Simulation summary

the dissociation step *Al(CH<sub>3</sub>)<sub>2</sub>Cl → *Al(CH<sub>3</sub>)Cl + *CH<sub>3</sub> on the (111) facet of Ni was studied in rev-vdW-DF2 (remark: this method puts whole depositions too far uphill; a bond is so stretched that an adsorbate may be little more than its pieces; a pose with a barely broken bond is lower), where its reaction energy (each species adsorbed separately) equals -0.46 eV.